Simulation summary

- ZB GaAs, complex formed by Zn at the Ga position and the As vacancy, total magnetization (μB): 1 for q = -1, 0 for q = -2: DD-r2SCAN (remark: one charge is never the lowest (negative U); such values missed their lab check) relaxation energy (charge -1, from the geometry of charge -2) 0.42 eV, relaxation energy (charge -2, from the geometry of charge -1) 0.51 eV
- 4H-SiC, complex formed by a Si antisite on the C site and a F interstitial, C(h) site, total magnetization 0 μ_B (q = +1) and 1 μ_B (q = 0), metastable structure at q = +1: DD-r2SCAN (remark: one charge is never the lowest (negative U); such values missed their lab check) vertical photoionization energy (electron release from charge 0) 3.06 eV, vertical emission energy if radiative (hole capture at charge 0) 0.44 eV
- adsorbate-free Pt(111) surface, ordered monolayer of the amine C8H19N (R-NH2 → RNH2*, R = octyl), packing density 5 molecules/nm², 1 per supercell: rev-vdW-DF2 number of gauche bonds in the tails 0 per cell, mean number of bonds to the surface 1 per molecule, bond length from the molecule's N to the surface's Pt 2.17 Å
- a 2-atom Zn cluster on Mo(110), with half a layer of O in threefold hollows (2×1), lowest form found, unreacted with the surface: r2SCAN+rVV10 (remark: this method missed its lab check) binding energy per atom against isolated adatoms (positive if bound) 0.20 eV, energy to detach one atom as an isolated adatom 0.40 eV, energy per atom relative to the bulk metal 0.40 eV, binding energy per atom against free atoms (positive if bound) 1.29 eV